First-principles data

## Al(CH3CH(CH2)CH3)F2 on the Al-terminated Ni2Al3(10-11) surface
rev-vdW-DF2 results
minimum Al-Al bond length between adsorbate and surface: 2.54 Å
d_min(F–Al), adsorbate F to surface Al: 1.87 Å
intramolecular Al–C bond length of the adsorbed species: 1.97 Å
r_max(C–C), adsorbate-internal bonds: 1.54 Å
intramolecular Al–F bond length of the adsorbed species: 1.88 Å